DFT results

Formula	Space group	Functional	Net moment [μB/atom]
ZnIr6	#139	DFT-r2SCAN	0.00